Simulation summary

With PET-OMat-S (machine-learned potential), we obtain for Cs2Cd2PBi [P4mm, No. 99] an E_form of -0.3 eV atom⁻¹.
With PET-OMat-S (machine-learned potential), we obtain for VCoSiGe [P21/m] (2 + 2 superlattice) a Hill shear modulus of 94.79 GPa, an isotropic Young's modulus in the Voigt–Reuss–Hill (VRH) scheme of 236.0 GPa, a Poisson's ratio (Hill) of 0.245, a polycrystalline longitudinal sound velocity of 6.476 km/s, a shear sound speed (polycrystalline) of 3.765 km/s and a Debye temperature from elastic constants of 527.9 K.
Calculations on InSeS [C2/m, No. 12] with PBEsol yield a V/N of 23 Å³ per atom.
With r2SCAN, we obtain for FeReAu2Ga4 [Pmm2] (1 + 1 superlattice) an electronic density of states near the Fermi level (within about 0.4 eV) of 0.490 states/eV per atom, a degree of spin polarisation around E_F of -29.51 % and a largest local magnetic moment (spin contribution) of 2.759 μ_B.